Calculated properties

Crystal & Space group & Functional & Result & observed \\
\hline
Ca3MgSi2O8 & P21/c & r²SCAN shifted to the HSE06 gap & refractive index at 589 nm (at 13° from a) 1.72; refractive index at 589 nm (along b) 1.73; refractive index at 589 nm (at 16° from c) 1.74 & refractive index 1.711 (merwinite, at 589 nm) \\
SrHgCl6 & No. 2 & r²SCAN+rVV10 shifted to the HSE06 gap & refractive index at 589 nm (at 45° from a) 1.71; refractive index at 589 nm (at 41° from b) 1.85; refractive index at 589 nm (at 24° from c) 2.70 & - \\
C3H9IN6O & No. 2 & r²SCAN+rVV10 shifted to the HSE06 gap & refractive index at 589 nm (at 61° from a) 1.59; refractive index at 589 nm (at 26° from b) 1.90; refractive index at 589 nm (at 35° from c) 1.93 & - \\
ZnTi(SO4)3 & R3c & r²SCAN shifted to the HSE06 gap & refractive index at 589 nm (across c) 1.78; refractive index at 589 nm (along c) 1.79 & - \\
Cd2Zn2TeSe3 & No. 5 & r²SCAN+rVV10 shifted to the HSE06 gap & refractive index at 589 nm (at 12° from a) 2.82; refractive index at 589 nm (along b) 2.83; refractive index at 589 nm (at 15° from c) 2.84 & - \\
K2EuSi4O10F & No. 11 & r²SCAN shifted to the HSE06 gap & refractive index at 589 nm (along b) 1.49; refractive index at 589 nm (at 54° from c) 1.51; refractive index at 589 nm (at 31° from a) 1.52 & - \\
YbB4O7 & Pmn21 & r²SCAN shifted to the HSE06 gap & refractive index at 589 nm (along a) 1.75; refractive index at 589 nm (along b) 1.74; refractive index at 589 nm (along c) 1.74 & - \\
Bi2MgRuO6 & No. 14 & r²SCAN shifted to the HSE06 gap & refractive index at 589 nm (at 27° from a) 2.86; refractive index at 589 nm (along b) 2.92; refractive index at 589 nm (at 60° from c) 3.05 & - \\
C20H14CuN10O14S4 & P-1 & r²SCAN+rVV10 shifted to the HSE06 gap & refractive index at 589 nm (at 52° from a) 1.76; refractive index at 589 nm (at 13° from b) 2.07; refractive index at 589 nm (at 41° from c) 2.11 & - \\
K2TiTeS2 & No. 63 & r²SCAN+rVV10 shifted to the HSE06 gap & refractive index at 589 nm (along a) 2.58; refractive index at 589 nm (along b) 3.32; refractive index at 589 nm (along c) 3.99 & - \\
Cs3Li2CeCl9 & No. 164 & r²SCAN+rVV10 shifted to the HSE06 gap & refractive index at 589 nm (across c) 1.82; refractive index at 589 nm (along c) 1.86 & - \\
CsK2AgBr4 & No. 63 & r²SCAN+rVV10 shifted to the HSE06 gap & refractive index at 589 nm (along a) 1.74; refractive index at 589 nm (along b) 1.73; refractive index at 589 nm (along c) 1.72 & - \\
NbVO5 & P4/nmm & r²SCAN shifted to the HSE06 gap & refractive index at 589 nm (across c) 2.34; refractive index at 589 nm (along c) 2.27 & - \\
C12H12Cl2GaN & P21 & r²SCAN+rVV10 shifted to the HSE06 gap & refractive index at 589 nm (along b) 1.81; refractive index at 589 nm (at 4° from a) 1.83; refractive index at 589 nm (nearly perpendicular to the ab plane) 1.92 & - \\
AgScS2 & No. 12 & r²SCAN shifted to the HSE06 gap & refractive index at 589 nm (at 10° from c) 2.75; refractive index at 589 nm (along b) 2.86; refractive index at 589 nm (at 21° from a) 2.97 & - \\
NaLaEuF6 & No. 143 & r²SCAN shifted to the HSE06 gap & refractive index at 589 nm (across c) 1.61; refractive index at 589 nm (along c) 1.59 & - \\
Na2CaV4O12 & No. 125 & r²SCAN shifted to the HSE06 gap & refractive index at 589 nm (across c) 2.00; refractive index at 589 nm (along c) 2.02 & - \\
Na3Cd2SbO6 & No. 12 & r²SCAN shifted to the HSE06 gap & refractive index at 589 nm (perpendicular to the ab plane) 1.84; refractive index at 589 nm (along a) 1.92; refractive index at 589 nm (along b) 1.92 & - \\
BiMgS2Br & C2/m & r²SCAN shifted to the HSE06 gap & refractive index at 589 nm (at 36° from c) 2.59; refractive index at 589 nm (at 37° from a) 2.84; refractive index at 589 nm (along b) 2.89 & - \\
SbSCl & Pnma & r²SCAN+rVV10 shifted to the HSE06 gap & refractive index at 589 nm (along a) 2.67; refractive index at 589 nm (along b) 3.12; refractive index at 589 nm (along c) 2.96 & - \\
Sr4N2IBr & R-3m & r²SCAN+rVV10 shifted to the HSE06 gap & refractive index at 589 nm (across c) 2.27; refractive index at 589 nm (along c) 2.32 & - \\
CaPtP2O7 & No. 74 & r²SCAN shifted to the HSE06 gap & refractive index at 589 nm (along a) 2.03; refractive index at 589 nm (along b) 1.82; refractive index at 589 nm (along c) 1.85 & - \\
Y2O2(SeO4) & No. 142 & r²SCAN shifted to the HSE06 gap & refractive index at 589 nm (across c) 1.92; refractive index at 589 nm (along c) 1.96 & - \\
K2VTe3O12 & No. 166 & r²SCAN shifted to the HSE06 gap & refractive index at 589 nm (across c) 1.92; refractive index at 589 nm (along c) 2.10 & - \\
FrCrV2O7 & No. 13 & r²SCAN+U shifted to the HSE06 gap & refractive index at 589 nm (at 48° from c) 2.11; refractive index at 589 nm (at 38° from a) 2.20; refractive index at 589 nm (along b) 2.31 & - \\
C12H15ClO3 & No. 2 & r²SCAN+rVV10 shifted to the HSE06 gap & refractive index at 589 nm (at 34° from c) 1.59; refractive index at 589 nm (at 27° from b) 1.80; refractive index at 589 nm (at 52° from a) 1.98 & - \\
C12H12CoN10O10S2 & No. 2 & r²SCAN+rVV10 shifted to the HSE06 gap & refractive index at 589 nm (at 27° from a) 1.58; refractive index at 589 nm (at 29° from b) 1.67; refractive index at 589 nm (at 55° from c) 1.75 & - \\
C24H22N4O8S2 & No. 2 & r²SCAN+rVV10 shifted to the HSE06 gap & refractive index at 589 nm (at 38° from b) 1.56; refractive index at 589 nm (at 16° from a) 1.97; refractive index at 589 nm (at 34° from c) 2.01 & - \\
Rb3TeSe & No. 174 & r²SCAN+rVV10 shifted to the HSE06 gap & refractive index at 589 nm (across c) 2.01; refractive index at 589 nm (along c) 2.21 & - \\
Fr4VS4 & No. 137 & r²SCAN+rVV10 shifted to the HSE06 gap & refractive index at 589 nm (across c) 2.01; refractive index at 589 nm (along c) 1.84 & - \\
MgFeP2O7 & No. 2 & r²SCAN+U shifted to the HSE06 gap & refractive index at 589 nm (nearly perpendicular to the ab plane) 1.65; refractive index at 589 nm (at 35° from b) 1.68; refractive index at 589 nm (at 24° from a) 1.69 & - \\
BaPm2F8 & C2/m & r²SCAN shifted to the HSE06 gap & refractive index at 589 nm (at 32° from c) 1.55; refractive index at 589 nm (at 21° from a) 1.56; refractive index at 589 nm (along b) 1.57 & - \\